Calculated properties

HSE06 hybrid DFT run on indium gallium sulfide InGaS2, two-dimensional (2D) nanosheet, two layers, turned 180°, S over In (remark: doubtful) finished: ionization energy = 6.8 eV